DFT (r2SCAN) predicts that the As(Si)–Sb(Si) pair in diamond cubic Si (total magnetic moment 1 μB for q = +1 and 0 μB for q = 0) (remark: it has rearranged away from the named sites; the pair isn't bound at some charges) has a mass-weighted structural difference ΔQ = (Σ mi ΔR_i²)^½ between charge states +1 and 0 of 8.89 amu^½ Å and a max. atomic displacement, +1/0 of 0.90 Å.
harmonic transition-state theory on rev-vdW-DF2 predicts that the reaction Ni(acac)2* → Ni(acac)* + acac* on Al/Ni-terminated NiAl(110) precovered with 4.9 C2H5 per nm² (1.64 nm² cell, acac: acetylacetonate) (remark: this method missed its lab check on clean surfaces' barriers; the layer rearranges into a higher form than its reference, and a lower one may exist; getting through the layer probably has a higher barrier; DFT didn't follow the whole path; may be too fast, as any rise to the separated fragments isn't counted) has a log₁₀ of the forward rate constant kf (s⁻¹) at 200 °C of 8.3, a log₁₀ of the forward rate constant kf (s⁻¹) at 300 °C of 8.9, a log₁₀ of the forward rate constant kf (s⁻¹) at 400 °C of 9.4 and a log10 of the reactive sticking probability at 300 °C, assuming no blocking by the layer of -3.0.
DFT (r2SCAN) gives wurtzite GaN with 8.33% Mg and 8.33% Ge on the cation sublattice (zero stress, single Ga40Mg4Ge4N48 SQS, homogeneous polarization switching via the nonpolar h-BN-like phase) (remark: the same calculation in r2SCAN+rVV10 missed its lab check; real films switch at far lower fields) a homogeneous-switching coercive field from the path's steepest slope, forward of 40.3 MV/cm and a theoretical intrinsic coercivity from the steepest slope of the polarization-reversal path, backward of 40.3 MV/cm.
r2SCAN ΔSCF on r2SCAN+rVV10 geometries predicts that an I atom (bonded to C, and to Zr of the surface) of intact adsorbed EtI on OH-terminated m-ZrO2(-111) (4.5 bridging OH nm⁻²) (surface concentration Γ = 0.75 nm⁻²) (remark: its lab check passed, but had no case like this) has a binding energy Eb of the iodine 3d5/2 level with respect to the vacuum level of the surface without adsorbates (calibrated to one measured line) of 625.69 eV.
r2SCAN+rVV10 predicts that the band of the bend of OH bonded to Hf and Si (one mode per cell) at the reacting site after the step O-HfCl3* + H2Se → O-HfCl2(SeH)* + HCl (earlier: HfCl4 binds at O-H and loses Cl as HCl) on α-cristobalite SiO2(101) with 4.9 single silanols per nm² (1.6 nm² cell) (remark: such values missed their lab check in r2SCAN+rVV10; the product may have lower forms) has a band position (harmonic approximation) of 1119 cm^-1 and a ν̃_harm with H replaced by ²H of 865 cm^-1.
RPBE//rev-vdW-DF2 gives the reaction HI* → H* + I* on Ru(0001) precovered with 0.6 cymene per nm² (1.59 nm² cell, cymene: p-cymene) (remark: an adsorbed state may be short-lived; the path may rise further; only an estimate, as no saddle converged) an ETS − EIS, with the adsorbed reactant as initial state of 0.12 eV.
DFT-PBEsol predicts that the band of the twist of CH2 bonded to C and S (mixed with the rock of CH3 bonded to C; one mode per cell) at the reacting site after the step EtSH → SEt* + H* (EtSH dissociates at a bond to H) on bare W(110) (1.1 nm² cell) (remark: not checked against measurements; the product may have lower forms) has an out-of-plane IR intensity per cell of 0.3 km/mol.
G0W0@ωB97X-D3(BJ)//ωB97X-D3(BJ) predicts that gaseous Mo(CO) (name: carbonylmolybdenum) (remark: not checked against measurements) has an EB of occupied level 1 (numbered from the HOMO, degenerate levels grouped) of 6.5 eV, an EB of occupied level 2 (numbered from the HOMO, degenerate levels grouped) of 7.4 eV, an EB of occupied level 3 (numbered from the HOMO, degenerate levels grouped) of 7.9 eV, an EB of occupied level 4 (numbered from the HOMO, degenerate levels grouped) of 8.0 eV, an EB of occupied level 5 (numbered from the HOMO, degenerate levels grouped) of 8.5 eV and an EB of occupied level 6 (numbered from the HOMO, degenerate levels grouped) of 14.0 eV.
PBEsol on r2SCAN geometries predicts that the recoil ejection of Hf from the surface of monoclinic HfO2(-111), initially bare, with O replaced by 2 Br at 3.1 per nm² (surface-normal outward recoil, Hf with 5 Hf-O / 2 Hf-Br bonds to the surface, 2.43 Å below the topmost atom, lateral cell 1.31 nm², 0 K) (remark: not checked against measurements) has a frozen-geometry removal energy E_rem of neutral Hf of 23.21 eV.
LAK on r2SCAN geometries gives an O atom (bonded to 4 In; 3.76 Å from the defect) at interstitial H (charge +1; as a hydroxyl; nearest metals In at 2.7 Å, In at 2.7 Å, In at 2.9 Å, Zn at 3.1 Å and In at 3.1 Å) in In-Ga-Zn oxide (amorphous, 10:1:1 metal atomic ratio) (remark: such values missed their lab check; a learned potential made the glass) a ¹⁷O quadrupole coupling C_Q (eQV_zz/h) of 1.69 MHz.
TASK gives interstitial C near the interface of Si4O5N2 on Si(001) (0.7 Å into the Si from interface 2, bonded to 1 H + 3 Si at charge +2, bonded to 3 Si at charge -2) (remark: one site in one model; one charge is only metastable; includes a wider rearrangement of the stack; its rebonding leaves an atom further out short of a bond; not converged with the cell's size; the same calculation in HSE06 missed its lab check) a -1/-2 CTL with respect to the VBM of Si of 1.30 eV.
DLPNO-CCSD(T)/CBS//B3LYP-D4 plus ωB97M-V/SMD solvation gives the reaction HCl + Al(OH)2(PH2)(H2O) → PH3 + AlCl(OH)2(H2O) in aqueous solution (in pure water, 1 M undissociated molecules, continuum solvation only) (remark: checked against only a few measurements) a free-energy change ΔG from reactants to products at 25 °C of -131.0 kJ mol⁻¹.
DFT (r2SCAN) predicts that Rh at the Σ7 (321)[-111] symmetric tilt grain boundary in bcc Mo (Mo substitutional site, 1.8 Å off the boundary plane, 1 solute/0.93 nm²) (remark: this method missed its lab check) has an energy of the segregated solute minus that of the solute on a substitutional site in bulk Mo of -0.89 eV.
DFT (r2SCAN) gives the B(Ge)–P(Si) pair in zinc-blende SiGe [F-43m] (an ordered alloy, charge 0, C3v symmetry, atom: the defect's B, with 1 P and 3 Si as neighbours) an Einstein frequency along the stiffest axis (all other atoms fixed) of 537 cm^-1, an Einstein wavenumber along the intermediate principal axis (all other atoms fixed) of 537 cm^-1 and a lowest principal Einstein frequency of the atom with the rest of the lattice held fixed of 474 cm^-1.
r2SCAN on HSE06 geometries predicts that Rh(i) in 4H-SiC (4H polytype, charge +1, spin 1, about C3v symmetry, nucleus: Si with 4 C at 1.79 to 2.04 Å and 1 Rh at 2.17 Å, 2.17 Å from the atom with the most spin, mean of 3 alike) (remark: the ground state is unsure) has a N↑ − N↓ in the atom's Voronoi cell of 0.040 electrons.
ωB97M-V/SMD//B3LYP-D4 predicts that the aqueous cleavage of the Si-N bond of Si(OSiH3)2(NH2)-NHSiH3 (a cluster model of silicon oxynitride) by H3PO4 with H3O⁺ (3 further explicit waters, etchant at 1 mol/L, its parts already together, associative path) (remark: this method missed its lab check) has a Gibbs free energy of the reactant complex relative to the separated reactants at 25 °C of -12.7 kJ mol⁻¹, a ΔG of TS1 for Si-O bond formation at 25 °C with respect to the separate reactants of -2.3 kJ mol⁻¹, a ΔG for forming the first intermediate, an adduct, from the separate reactants at 25 °C of -15.8 kJ mol⁻¹, a ΔG‡(TS2, H transfer) measured from the separated reactants at 25 °C of -11.6 kJ mol⁻¹, a relative Gibbs energy of the adduct INT2 (25 °C, separated reactants as zero) of -40.7 kJ mol⁻¹ and a Gibbs energy ΔG of the Si–N bond-breaking transition state TS3 at 25 °C referenced to infinitely separated reactants of -21.8 kJ mol⁻¹.
rev-vdW-DF2 predicts that the reaction CH3OH* → CH2OH* + H* on Ir(211) precovered with 1.6 (MeCp) per nm² (1.82 nm² cell) has a length of the breaking C-H bond in the transition state of 1.39 Å, an absolute value of the transition-state imaginary frequency, frozen slab of 694 cm^-1, a net Bader charge on the adsorbate in the activated complex of 0.02 e and a ZPE difference between transition state and initial state of -0.13 eV.
HSE06 ΔSCF gives a Zn atom (bonded to 4 O at 1.92 to 2.07 Å; 2.4 Å from the defect's centre; 6.1 Å into the amorphous InGaZnO4 from the other interface) at an O vacancy with added H (charge +3; 6.3 Å into the amorphous InGaZnO4 from the interface) in a stack of a-SiO2/a-InGaZnO4 stack (remark: atoms' shifts narrowly missed their lab check; one small model of the interface; includes a wider rearrangement of the stack; an unsure alignment; atoms move off their sites; the passivant doesn't stay bonded at the defect) a defect-induced shift in the Zn 2p binding energy of the same atom of 1.12 eV.
r2SCAN+rVV10 predicts that a B atom (in BH2; bonded to 2 H, and to N and Ti of the surface) of the adsorbed product of the step BH3 → BH2* + H* on clean (100) surface of TiN (surface concentration Γ = 0.86 nm⁻²) (remark: the product may have lower forms) has a minimum bond distance r_min(B–H) of 1.21 Å, a max. B-H bond distance of 1.24 Å, a B(adsorbate)-N(surface) bond distance of 1.45 Å, a B(adsorbate)-Ti(surface) bond distance of 2.50 Å and a z − z(top heavy atom of the adsorbate-free surface) of 1.4 Å.
optB88-vdW//rev-vdW-DF2 gives the elementary step Mo(OH)Cl4(ads) + H(ads) → MoCl4(ads) + H2O(ads) on tetragonal MoSi2(110) (Mo/Si termination) (remark: this method puts whole depositions too far uphill) a reaction energy relative to isolated adsorbed species, without coadsorbate interactions of 0.07 eV.
r2SCAN on r2SCAN+rVV10 geometries gives a surface N atom (bonded to 3 Ga, and to B of the adsorbate; level with the adsorbate-free surface's top heavy atom) beside intact adsorbed BF3 on bare GaN(10-10) (coverage 1.01 per nm²) (remark: partly dissociated, with a bond stretched by over 18%) a ground-state Bader charge of N of -1.74 e and a Bader charge on core-ionised N, counting the hole's positive charge of -1.43 e.
rev-vdW-DF2//r2SCAN+rVV10 gives the etch step (*N)2(*NH)Si(NH2) + HF(g) + NH3(g) → (*N)2SiF(NH2)···*NH2 + NH3(g) (HF adding across the Si-N back bond (to *NH), with NH3 as the proton's relay) on NH2/NH-terminated a-Si3N4 (4.3 NH2 nm⁻², 4.3 NH nm⁻²) (at the Si coordinated before reaction to four N (1.71, 1.71, 1.81, 1.85 Å), 1.16 nm² cell) (remark: r2SCAN+rVV10 missed its lab check on barriers; a higher saddle may lie on the way; a lower path may exist; its edge-sharing tetrahedra may be unusually reactive; one patch of a glass that a learned potential made; one site of one small amorphous model; other bonds change too; the saddle covers only a later part of the step; the saddle covers only part of the step; the surface is metastable, as it has a lower form) a backward barrier from the surface-bound products of 2.67 eV.
r2SCAN+rVV10 gives acetic acid adsorbed on bare tetragonal SrTiO3(001), TiO2-ended (coverage 0.83 per nm², intact) (remark: the real surface's reconstruction is left out; at best metastable, as a reacted form is lower in r2SCAN+rVV10) a surface preparation energy (distortion to the adsorption geometry) of 1.33 eV, an adsorbate preparation energy of 2.33 eV, an interaction energy (E_int) of the distorted fragments, adsorbate and surface of -4.97 eV and an Ec^nl contribution to E_ads of -0.36 eV.
hybrid DFT (HSE06) predicts that Ag(Al) in alpha-Al2O3 [R-3c] (charge -1, spin 1/2, about C1 symmetry, nucleus: Ag with 6 O at 2.02 to 2.31 Å, part of the defect and with the most spin) (remark: transition-metal guests' couplings missed their lab check; the orbital term is left out, and may be large) has a ¹⁰⁷Ag isotropic hyperfine parameter A_iso of 95.2 MHz and an anisotropic ¹⁰⁷Ag hyperfine constant b (A∥ = a + 2b) of -36.5 MHz.
TASK on r2SCAN geometries gives GaP (F-43m) with C on 1.56% of the P sites (3.9×10²⁰ cm⁻³) (periodic array of neutral dopants, at the undoped r2SCAN lattice, no spin-orbit coupling) (remark: not checked against measurements) a distance of EF below the VB edge (undoped host, equal number of holes, jellium countercharge) of 0.145 eV.
ωB97M-V//ωB97X-D3(BJ) predicts that the reactant complex of the gas-phase oxidative addition PtCl2(CO) + SiHCl3 → PtH(SiCl3)Cl2(CO) (singlet) (remark: not checked against measurements) has a H_rel (298 K, separated reactants as zero) of -78.1 kJ mol⁻¹.
DFT (r2SCAN) gives Zn on Ti's site in anatase TiO2 [I41/amd] (net spin 1 μB at charge -1 and 0 μB at charge -2) (remark: one charge is never the lowest (negative U); from an extrapolated curve; such values missed their lab check) a Franck–Condon relaxation energy in charge state -1 after a vertical transition from charge state -2 of 0.90 eV and a HR factor, q = -1, starting at the q = -2 geometry of 21.
r2SCAN+rVV10 predicts that a free-standing (11-20) film of 12 cation layers cut from hexagonal (P-3m1) La2O3 (indexed on a 3.9 × 3.9 × 6.1 Å cell, bare) (remark: not checked against measurements) has a cation layer 1–2 spacing (surface layer = 1, avg. of both sides) of 1.859 Å, a cation layer 2–3 spacing (surface layer = 1, avg. of both sides) of 2.013 Å, a cation layer 3–4 spacing (surface layer = 1, avg. of both sides) of 1.954 Å, a cation layer 4–5 spacing (surface layer = 1, avg. of both sides) of 1.969 Å, a cation layer 5–6 spacing (surface layer = 1, avg. of both sides) of 1.959 Å and a cation layer 6–7 spacing (surface layer = 1, avg. of both sides) of 1.966 Å.
DFT (LDA) gives rock-salt MgO with 1 Ti for Mg and 2 Li for Mg in 16 formula units (lowest arrangement found, stress-free, space group I4/mmm, pseudocubic axes a ≤ b ≤ c) (remark: the same calculation in r2SCAN+rVV10 missed its lab check) a frequency of the soft mode polarized along a of 263 cm^-1, a soft-mode frequency ωs in the b direction of 270 cm^-1, a soft-mode frequency along the c axis of 270 cm^-1, a proportion of the ionic dielectric response along a arising from the soft phonon of 0.11, a relative contribution of the soft mode to the lattice dielectric constant along b of 0.11 and a Δε_soft/ε_ion along c of 0.11.
hybrid DFT (HSE06) predicts that Al(i) in HfZrO4 [P-1] (alloy with ordered site occupancies) (remark: a lower state may be missing; a further charge may be stable; this method missed its lab check) has a maximum stable charge state of 3 e and a lowest thermodynamically stable charge state of -1 e.
a collision-limit estimate on ωB97M(2)//PBE0-D3(BJ) gives the gas-phase reaction ZnCpMe → ZnCp + Me (remark: not checked against measurements) a maximum possible log10 k∞ at 200 °C, k∞ in s⁻¹ of -16.0, a maximum possible log10 k∞ at 300 °C, k∞ in s⁻¹ of -10.0 and a maximum possible log10 k∞ at 400 °C, k∞ in s⁻¹ of -5.8.
DFT (r2SCAN) gives 4H-SiC (space group P6₃mc) in which O replaces 6.25% of the C atoms (3.0×10²¹ cm⁻³) (supercell with periodic neutral dopants, hexagonal site, 4 nearest-neighbour Si, lattice vectors of the undoped host (r2SCAN), site symmetry m, scalar-relativistic (no SOC)) (remark: not checked against measurements) a calculated undoped host band gap of 2.605 eV.